[r²SCAN+rVV10] Cs2TlI3 in Immm: distance to the next valence band = 0.42 eV